compound, space group, case, theory, distance between S and its 6 nearest Mg neighbours [Å], radial force constant kr between S and each of its 6 nearest Mg neighbours [eV/Å²]
MgO, Fm-3m, "S on O's site, neutral", HSE06, 2.26, 8.5